Calculated properties

Mg5In2 (Ibam) was studied in r2SCAN meta-GGA, where its second-highest principal plasma energy divided by the highest equals 0.92, its α<sub>sol</sub> (flat surface) equals 25 %, its light transmittance τ<sub>v</sub> of a layer of thickness 10 nm under daylight illumination equals 12 %, its −Re(ε)/Im(ε) at a wavelength of 633 nm equals 0.93, its 633 nm reflectivity equals 79 % and its difference in reflectivity between polarization directions at a wavelength of 633 nm equals 1 points. Within r2SCAN meta-GGA, orthorhombic Ni<sub>2</sub>LaCa (Amm2, No. 38) is found to have a second-highest principal plasma energy divided by the highest of 0.95, an α<sub>sol</sub> (flat surface) of 43 %, a light transmittance τ<sub>v</sub> of a layer of thickness 10 nm under daylight illumination of 25 %, a −Re(ε)/Im(ε) at a wavelength of 633 nm of 0.00, a 633 nm reflectivity of 53 % and a difference in reflectivity between polarization directions at a wavelength of 633 nm of 10 points. orthorhombic SnPd<sub>5</sub>Te<sub>2</sub> (Pbam, No. 55) was studied in r2SCAN meta-GGA, where its second-highest principal plasma energy divided by the highest equals 0.85, its α<sub>sol</sub> (flat surface) equals 37 %, its light transmittance τ<sub>v</sub> of a layer of thickness 10 nm under daylight illumination equals 31 %, its −Re(ε)/Im(ε) at a wavelength of 633 nm equals 0.38, its 633 nm reflectivity equals 61 % and its difference in reflectivity between polarization directions at a wavelength of 633 nm equals 10 points. Within r2SCAN meta-GGA, Hf2CuAl3 (R-3m) is found to have a second-highest principal plasma energy divided by the highest of 0.96, an α<sub>sol</sub> (flat surface) of 45 %, a light transmittance τ<sub>v</sub> of a layer of thickness 10 nm under daylight illumination of 22.9 %, a −Re(ε)/Im(ε) at a wavelength of 555 nm of 0.00, a 555 nm reflectivity of 50 % and a difference in reflectivity between polarization directions at a wavelength of 555 nm of 5 points. Within r2SCAN+rVV10, orthorhombic SnCu<sub>2</sub>Th<sub>2</sub> (Cmmm, No. 65) is found to have a second-highest principal plasma energy divided by the highest of 0.78, an α<sub>sol</sub> (flat surface) of 40 %, a light transmittance τ<sub>v</sub> of a layer of thickness 200 nm under daylight illumination of 0.00 %, a −Re(ε)/Im(ε) at a wavelength of 555 nm of 0.17, a 555 nm reflectivity of 59 % and a difference in reflectivity between polarization directions at a wavelength of 555 nm of 3 points. tetragonal ordered TiIn<sub>0.2</sub>Al<sub>0.8</sub> (P4/mmm, No. 123) was studied in r2SCAN meta-GGA, where its second-highest principal plasma energy divided by the highest equals 1, its α<sub>sol</sub> (flat surface) equals 44 %, its light transmittance τ<sub>v</sub> of a layer of thickness 200 nm under daylight illumination equals 0.00 %, its −Re(ε)/Im(ε) at a wavelength of 555 nm equals 0.00, its 555 nm reflectivity equals 51 % and its difference in reflectivity between polarization directions at a wavelength of 555 nm equals 1 points. Within r2SCAN meta-GGA, 312 MAX phase SnTi<sub>3</sub>C<sub>2</sub> is found to have a second-highest principal plasma energy divided by the highest of 1, an α<sub>sol</sub> (flat surface) of 47 %, a light transmittance τ<sub>v</sub> of a layer of thickness 10 nm under daylight illumination of 25 %, a −Re(ε)/Im(ε) at a wavelength of 633 nm of 0.00, a 633 nm reflectivity of 47 % and a difference in reflectivity between polarization directions at a wavelength of 633 nm of 0 points. TiNbCu (P4/nmm) was studied in r2SCAN meta-GGA, where its second-highest principal plasma energy divided by the highest equals 1, its α<sub>sol</sub> (flat surface) equals 37 %, its light transmittance τ<sub>v</sub> of a layer of thickness 10 nm under daylight illumination equals 19 %, its −Re(ε)/Im(ε) at a wavelength of 633 nm equals 0.20, its 633 nm reflectivity equals 62 % and its difference in reflectivity between polarization directions at a wavelength of 633 nm equals 7 points. Within r2SCAN meta-GGA, tetragonal Ti<sub>2</sub>Si (I4/mcm, No. 140) is found to have a second-highest principal plasma energy divided by the highest of 0.64, an α<sub>sol</sub> (flat surface) of 44 %, a light transmittance τ<sub>v</sub> of a layer of thickness 10 nm under daylight illumination of 24 %, a −Re(ε)/Im(ε) at a wavelength of 633 nm of 0.00, a 633 nm reflectivity of 54 % and a difference in reflectivity between polarization directions at a wavelength of 633 nm of 3 points. Within r2SCAN+rVV10, β-diniobium nitride (P-31m, No. 162) is found to have a second-highest principal plasma energy divided by the highest of 0.79, an α<sub>sol</sub> (flat surface) of 44 %, a light transmittance τ<sub>v</sub> of a layer of thickness 10 nm under daylight illumination of 18 %, a −Re(ε)/Im(ε) at a wavelength of 633 nm of 0.00, a 633 nm reflectivity of 56 % and a difference in reflectivity between polarization directions at a wavelength of 633 nm of 8 points. rhombohedral Nb<sub>3</sub>Ta<sub>4</sub> (R-3m, No. 166) was studied in r2SCAN+D4, where its second-highest principal plasma energy divided by the highest equals 1, its α<sub>sol</sub> (flat surface) equals 31 % and its difference in reflectivity between polarization directions at a wavelength of 1064 nm equals 0 points. Within r2SCAN+rVV10, orthorhombic Ni<sub>3</sub>GeS (Pmc2<sub>1</sub>, No. 26) is found to have a second-highest principal plasma energy divided by the highest of 0.77, an α<sub>sol</sub> (flat surface) of 43 %, a light transmittance τ<sub>v</sub> of a layer of thickness 10 nm under daylight illumination of 24 %, a −Re(ε)/Im(ε) at a wavelength of 633 nm of 0.04, a 633 nm reflectivity of 54 % and a difference in reflectivity between polarization directions at a wavelength of 633 nm of 10 points. monoclinic Pd<sub>13</sub>Te<sub>2</sub> (C2/m, No. 12) was studied in r2SCAN meta-GGA, where its second-highest principal plasma energy divided by the highest equals 0.92, its α<sub>sol</sub> (flat surface) equals 32 %, its light transmittance τ<sub>v</sub> of a layer of thickness 10 nm under daylight illumination equals 26 %, its −Re(ε)/Im(ε) at a wavelength of 633 nm equals 0.57, its 633 nm reflectivity equals 66 % and its difference in reflectivity between polarization directions at a wavelength of 633 nm equals 5 points. Within r2SCAN meta-GGA, CaNi4O6 (Cmcm) (remark: only rough, in a semimetal) is found to have a second-highest principal plasma energy divided by the highest of 0.76. TbCu2In (Fm-3m) was studied in r2SCAN+rVV10, where its second-highest principal plasma energy divided by the highest equals 1, its α<sub>sol</sub> (flat surface) equals 46 %, its light transmittance τ<sub>v</sub> of a layer of thickness 10 nm under daylight illumination equals 28 %, its −Re(ε)/Im(ε) at a wavelength of 633 nm equals 0.00, its 633 nm reflectivity equals 46 % and its difference in reflectivity between polarization directions at a wavelength of 633 nm equals 0 points. tetragonal Ti<sub>4</sub>HfN<sub>4</sub> (I4/m, No. 87) was studied in r2SCAN meta-GGA, where its second-highest principal plasma energy divided by the highest equals 0.89, its α<sub>sol</sub> (flat surface) equals 36 %, its light transmittance τ<sub>v</sub> of a layer of thickness 10 nm under daylight illumination equals 24 %, its −Re(ε)/Im(ε) at a wavelength of 633 nm equals 0.33, its 633 nm reflectivity equals 65 % and its difference in reflectivity between polarization directions at a wavelength of 633 nm equals 4 points.